Computed values

When the K<sub>x</sub>Ag<sub>1−x</sub>TaO<sub>3</sub> (x = 0.5)/Ca<sub>x</sub>Pb<sub>1−x</sub>TiO<sub>3</sub> (x = 0.5) heterojunction grown on SrTiO<sub>3</sub>(001) is calculated with a dielectric-dependent hybrid + spin-orbit coupling (remark: this method failed a lab check: barrier for electrons), the conduction band offset (Ca<sub>0.5</sub>Pb<sub>0.5</sub>TiO<sub>3</sub> relative to K<sub>0.5</sub>Ag<sub>0.5</sub>TaO<sub>3</sub>) is -0.124 eV.